DFT results

bare Ru(0001) versus hydroxylated monoclinic ZrO2(-111), with 4.5 bridging OH per nm², initial uptake of tricarbonyl(trimethylenemethane)ruthenium after the inhibitor trimethoxy(propyl)silane (100 Pa; a layer with a one-molecule gap in each cell wherever it stays), precursor gas at 10 Pa / transition-state theory on optB88-vdW//r2SCAN+rVV10 (no better than guessing on published processes) (remark: r2SCAN+rVV10 missed its lab check on sticking probabilities; first steps on ideal surfaces, not a film's selectivity; the limits are for a further step that takes 1 s or no time; this approach missed its lab check on selectivity; uptake on Ru(0001) may be too high; uptake on ZrO2 may be too low) / lower limit of log10 of the uptake rate on Ru(0001) over that on ZrO2 (150 °C) 0.0 / lower limit of log10 of the uptake rate on Ru(0001) over that on ZrO2 (250 °C) 3.4 / lower limit of log10 of the uptake rate on Ru(0001) over that on ZrO2 (350 °C) 3.5 / upper limit of log10 of the uptake rate on Ru(0001) over that on ZrO2 (150 °C) 11.3 / upper limit of log10 of the uptake rate on Ru(0001) over that on ZrO2 (250 °C) 11.4 / upper limit of log10 of the uptake rate on Ru(0001) over that on ZrO2 (350 °C) 10.2